r2SCAN on r2SCAN+rVV10 geometries gives 2H-WSe2 (P63/mmc) with V on 12.5% of the W sites (2.0×10²¹ cm⁻³) (bulk layered crystal, periodic array of neutral dopants, at the undoped r2SCAN+rVV10 lattice, no spin-orbit coupling) (remark: not checked against measurements) a mean energy of the minority-spin V d level in the valence band (above the valence band edge) of -0.47 eV, a bottom of the minority-spin V d level in the valence band (above the valence band edge) of -0.88 eV, a top of the minority-spin V d level in the valence band (above the valence band edge) of 0.06 eV, a filling of the minority-spin V d level in the valence band of 59 % and a share on V of the minority-spin V d level in the valence band of 28 %.